Calculated properties

- rubidium thorium plutonium telluride Rb₃ThPu₂Te₆ [C2/m]: r2SCAN+rVV10 mean Bader effective charge QB of Rb 0.78 e, mean Bader effective charge QB of Th 2.06 e, mean Bader effective charge QB of Pu 1.52 e, mean Bader effective charge QB of Te -1.24 e
- FePaGe₂O₈ [I-4m2]: r2SCAN+U effective mass of holes in the a–b plane 1.7 m_0, c-axis hole mass mh,c 6.6 m_0
- Nb-Ir-In compound NbIrIn [P-62m]: r2SCAN meta-GGA σ_abs/V for a small spherical nanoparticle in water at λ = 400–700 nm 9.8 μm²/μm³, σ_abs/V for a small spherical nanoparticle in water at λ = 700–1350 nm 2.9 μm²/μm³
- Ni-Ir compound Ni₁₃Ir₃ [Amm2]: r2SCAN meta-GGA C11 325 GPa, C12 184 GPa, C13 184 GPa, C22 323 GPa, C23 198 GPa, C33 329 GPa